{"formula": "wurtzite GaN", "sg": "P63mc", "case": "Mn on Ga's site, charge 0, spin 2, about C3v symmetry, nucleus: Ga with 4 N at 1.93 to 1.96 Å, 3.19 Å from the atom with the most spin, mean of 6 alike", "xc": "PBEsol on HSE06 geometries", "remark": "the isotropic part lacks core polarization", "⁶⁹Ga isotropic hyperfine coupling [MHz]": 18.1, "b(⁶⁹Ga) (axial hf term, A∥ = a + 2b) [MHz]": 1.02}
{"formula": "IGZO", "sg": "P2/m, No. 10", "case": "lithium dopant on a zinc site complexed with a nitrogen dopant on an oxygen site, Ga and Zn ordered in rows, charge +1, spin 1/2, on the O site with 2 Ga and 2 Zn at a mean 2.03 Å, about C1 symmetry, nucleus: Ga with 3 O at 1.82 to 1.84 Å and 1 N at 1.90 Å, 1.9 Å from the atom with the most spin", "xc": "PBEsol on HSE06 geometries", "remark": "this charge is never the stable one; the isotropic part lacks core polarization", "⁶⁹Ga isotropic hyperfine coupling [MHz]": -50.0, "b(⁶⁹Ga) (axial hf term, A∥ = a + 2b) [MHz]": 2.77}
{"formula": "monoclinic gallium(III) oxide", "case": "magnesium dopant on a gallium site complexed with an oxygen-site vacancy, charge 0, spin 1/2, on the O site with 3 Ga at a mean 1.91 Å and the Ga site with 6 O at a mean 2.00 Å, about C1 symmetry, nucleus: Ga with 5 O at 1.91 to 1.98 Å, 3.52 Å from the atom with the most spin", "xc": "HSE06 hybrid DFT", "remark": "this charge is never the stable one; the isotropic part lacks core polarization", "⁶⁹Ga isotropic hyperfine coupling [MHz]": 76.5, "b(⁶⁹Ga) (axial hf term, A∥ = a + 2b) [MHz]": 7.33}
{"formula": "c-silicon", "case": "substitutional gallium atom complexed with a silicon vacancy, charge -1, spin 1, about C3v symmetry, nucleus: Ga with 3 Si at 2.39 Å, part of the defect, 3.73 Å from the atom with the most spin", "xc": "r²SCAN on HSE06 geometries", "remark": "the isotropic part lacks core polarization; in a test radical the isotropic part was over 25% off the all-electron value", "⁶⁹Ga isotropic hyperfine coupling [MHz]": -10.1, "b(⁶⁹Ga) (axial hf term, A∥ = a + 2b) [MHz]": -3.23}
{"formula": "zinc-blende gallium arsenide", "case": "interstitial carbon, charge +1, spin 1/2, about C2v symmetry, nucleus: Ga with 4 As at 2.44 to 2.45 Å, 6.21 Å from the atom with the most spin, mean of 2 alike", "xc": "HSE06 hybrid DFT", "remark": "the isotropic part lacks core polarization", "⁶⁹Ga isotropic hyperfine coupling [MHz]": 10.5, "b(⁶⁹Ga) (axial hf term, A∥ = a + 2b) [MHz]": 0.41}
{"formula": "cubic gallium phosphide", "case": "gallium-site vacancy, charge -1, spin 1, about C3v symmetry, nucleus: Ga with 4 P at 2.34 to 2.37 Å, 2.34 Å from the atom with the most spin, mean of 3 alike", "xc": "HSE06 hybrid DFT", "remark": "the isotropic part lacks core polarization", "⁶⁹Ga isotropic hyperfine coupling [MHz]": -23.6, "b(⁶⁹Ga) (axial hf term, A∥ = a + 2b) [MHz]": 0.88}
{"formula": "α-quartz silica", "sg": "P3221, No. 154", "case": "gallium dopant on a silicon site complexed with interstitial hydrogen, charge -1, spin 1/2, about C1 symmetry, nucleus: Ga with 3 O at 1.82 to 1.93 Å, part of the defect and with the most spin", "xc": "HSE06 hybrid DFT", "remark": "this charge is never the stable one; the isotropic part lacks core polarization", "⁶⁹Ga isotropic hyperfine coupling [MHz]": 4435, "b(⁶⁹Ga) (axial hf term, A∥ = a + 2b) [MHz]": 92.5}